tetragonal Rb2HfBr5F (I4mm, no. 107) by r2SCAN+rVV10 shifted to the HSE06 gap => direct-transition absorption onset at α = 1 × 10⁴ cm⁻¹ 4.56 eV, calculated absorption onset relative to the band gap 0.31 eV, direct-transition absorption onset at α = 10 × 10⁴ cm⁻¹ 4.87 eV, 589 nm absorption coefficient due to k-conserving transitions 0.00 per μm, ideal solar conversion efficiency of a 0.5 micron thick PV cell without phonon-assisted absorption 0.0 %